According to PBEsol, vanadium oxide (V5O12) [P1] has a maximum spin magnetic moment on a single atom of 0.424 μ_B.
According to HSE06, the (100) surface of Ni-Cu-In compound Ni2CuIn [I-4m2] (slab thickness = 7.5 Å) has a calculated band gap E_g of 0.00 eV.
According to rMS-RPBEl, the (110) surface of WN [Pm-3m] (3.9 Å film) (remark: doubtful: it includes the strain energy of another functional's geometry) has a surface energy γ of 3.67 J/m².
At the LDA level, the Nb-Co-Al compound NbCo2Al3 [P4/mmm] shows a mean density of states in a window of roughly ±0.2 eV centred on E_F of 0.565 states/eV per atom.
At the BEEF-vdW level, a Fe-for-Co substitution in lanthanum cobalt nitride (LaCoN3) [C2/m] (x_Fe = 25%) shows a total spin magnetic moment of the cell of 1.001 μ_B and a maximum spin magnetic moment on a single atom of 1.109 μ_B.
At the r2SCAN level, Ca6SnSiO2 [I4/mmm] shows a calculated density of 3.208 g/cm³, an average nearest-neighbor distance of 2.582 Å, a lattice constant a of 6.743 Å, a unit cell dimension c of 9.545 Å, a mean bond length at the Si site for 12-fold coordination of 3.373 Å and a mean bond length at the Sn site for 12-fold coordination of 3.373 Å.
At the HSE12s level, the (100) surface of Co-Pt-Ni compound Co2Pt2Ni3 [C2/m] (slab thickness = 8.0 Å) shows a calculated band gap E_g of 0.00 eV.
At the MACE-MPA-0 (machine-learned potential) level, the Ta-Cr compound Ta5Cr [C2/m] shows a lowest Γ-point phonon frequency excluding acoustic modes (imaginary reported as negative) of 92.32 cm⁻¹.
According to SOGGA11-X, Fe2AsPSe2 [P21] has a calculated band gap E_g of 2.50 eV.
At the mBEEF level, niobium palladium antimonide (Nb2Pd9Sb) [P4/mmm] shows a mean density of states in a window of roughly ±0.4 eV centred on E_F of 0.621 states/eV per atom.
At the PBEsol level, the (010) surface of Au-Al compound AuAl [Pnma] (slab thickness = 7.0 Å) shows a surface energy γ of 1.26 J/m².
At the vdW-DF3-opt2 level, an Au-for-Cu substitution in rubidium copper selenide (RbCu4Se3) [P4/mmm] (1-in-16 replacement) shows a mean density of states in a window of roughly ±0.4 eV centred on E_F of 0.484 states/eV per atom.